First-principles data

CH3CHOH(ads) on F-precovered Ru(0001) with an F areal density of 11.8 × 10^14 cm⁻², 1.02 nm² of surface per periodic cell
functional: rev-vdW-DF2
remark: this method missed its lab check on clean surfaces; includes a transfer of charge that depends on the cell, and is probably overstated; it binds differently on the clean surface
weakening of adsorption relative to the clean surface (positive if weaker): -0.66 eV

SiHI2 adsorbed on Si-terminated tetragonal WSi2(112) precovered with 12.9 O per nm², 1.24 nm² cell
functional: rev-vdW-DF2
remark: this method missed its lab check on clean surfaces; the surface itself rearranges; an adsorbed state may be short-lived; may include a further rebuilding of the surface
weakening of adsorption relative to the clean surface (positive if weaker): 0.72 eV

additional O adatom on Rh(211) already carrying 5.6 O atoms/nm², 1.78 nm² of surface per periodic cell
functional: r²SCAN+rVV10//rev-vdW-DF2
remark: the same calculation in rev-vdW-DF2 missed its lab check on clean surfaces; the layer rearranges into a higher form than its reference, and a lower one may exist; the slab's lower magnetic state isn't used; the clean surface's cell may differ in width
weakening of adsorption relative to the clean surface (positive if weaker): 0.69 eV

Ir(cod)Cp adsorbed on Ir(211) precovered with 7.7 O per nm², 1.82 nm² cell, cod: 1,5-cyclooctadiene
functional: rev-vdW-DF2
remark: this method missed its lab check on clean surfaces; it binds differently on the clean surface
weakening of adsorption relative to the clean surface (positive if weaker): 2.02 eV

SiH3N(CH3)2 adsorbed on the Br-precovered Si-terminated C54-TiSi2(111) surface (8.8 Br/nm²), 1.36 nm² of surface per periodic cell
functional: optB88-vdW//rev-vdW-DF2
remark: the same calculation in rev-vdW-DF2 missed its lab check on clean surfaces; the surface itself rearranges; an adsorbed state may be short-lived; it may split as it lands; the layer has a lower arrangement that the search missed; may include a further rebuilding of the surface; the layer is metastable; it binds differently on the clean surface
weakening of adsorption relative to the clean surface (positive if weaker): 0.34 eV

Co(tmeda)Cl2 adsorbed on Si-terminated CoSi2(111) precovered with 2.7 N(CH3)2 per nm², 1.49 nm² cell, tmeda: tetramethylethylenediamine
functional: r²SCAN+rVV10//rev-vdW-DF2
remark: the same calculation in rev-vdW-DF2 missed its lab check on clean surfaces; a bond is so stretched that an adsorbate may be little more than its pieces; includes a transfer of charge that depends on the cell, and is probably overstated; an adsorbed state may be short-lived; it binds differently on the clean surface
weakening of adsorption relative to the clean surface (positive if weaker): 0.68 eV

MoBr4 adsorbed on Mo(110) with a precoverage of 10.7 CO nm⁻², 1.12 nm² of surface per periodic cell
functional: rev-vdW-DF2
remark: this method missed its lab check on clean surfaces; it may split as it lands; a ligand has nearly left the adsorbed molecule; an adsorbed state may be short-lived; it binds differently on the clean surface
weakening of adsorption relative to the clean surface (positive if weaker): 4.51 eV

Ru(dmbd)(CO)3 adsorbed on Al-terminated RuAl(100) precovered with 22.3 Ru per nm², 1.61 nm² cell, dmbd: 2,3-dimethylbutadiene
functional: RPBE//rev-vdW-DF2
remark: the same calculation in rev-vdW-DF2 missed its lab check on clean surfaces; an adsorbed state may be short-lived; it may split as it lands; the search may have missed a lower arrangement of the layer; it binds differently on the clean surface
weakening of adsorption relative to the clean surface (positive if weaker): -3.01 eV

Ti(N(CH3)2)2Cl2 adsorbed on Al-terminated γ-TiAl(110) precovered with 7.3 Cl per nm², 1.37 nm² cell
functional: r²SCAN+rVV10//rev-vdW-DF2
remark: the same calculation in rev-vdW-DF2 missed its lab check on clean surfaces; the surface itself rearranges; the layer rearranges into a lower form than its reference; the layer has a lower arrangement that the search missed; the search may have missed a lower arrangement of the layer; may include a further rebuilding of the surface; the layer is metastable; the slab's lower magnetic state isn't used; it binds differently on the clean surface
weakening of adsorption relative to the clean surface (positive if weaker): 1.58 eV

SiI2 adsorbate on delta-Ni2Si(100) indexed with b < a < c, Ni termination, precovered with Si at 13.4 nm⁻², 1.05 nm² of surface per periodic cell
functional: r²SCAN+rVV10//rev-vdW-DF2
remark: the same calculation in rev-vdW-DF2 missed its lab check on clean surfaces; the surface itself rearranges; a bond is so stretched that an adsorbate may be little more than its pieces; the clean surface was searched harder than the layer
weakening of adsorption relative to the clean surface (positive if weaker): 1.28 eV

SiHCl3 on Co/Si-terminated CoSi(100) in the presence of preadsorbed PF3 (4.3 × 10¹⁴ cm⁻²), 1.17 nm² of surface per periodic cell
functional: r²SCAN+rVV10//rev-vdW-DF2
remark: the same calculation in rev-vdW-DF2 missed its lab check on clean surfaces; an adsorbed state may be short-lived; a pose with a barely broken bond is lower; it may split as it lands; the slab's lower magnetic state isn't used; it binds differently on the clean surface
weakening of adsorption relative to the clean surface (positive if weaker): 0.50 eV

Al(CH3)3 adsorbed on Al-terminated θ-CuAl2(001) precovered with 2.2 Me-amd per nm², 1.83 nm² cell, Me-amd: N,N'-dimethylacetamidinate
functional: r²SCAN+rVV10//rev-vdW-DF2
remark: the same calculation in rev-vdW-DF2 missed its lab check on clean surfaces; the layer has a lower arrangement that the search missed; the clean surface's cell may differ in width
weakening of adsorption relative to the clean surface (positive if weaker): -0.11 eV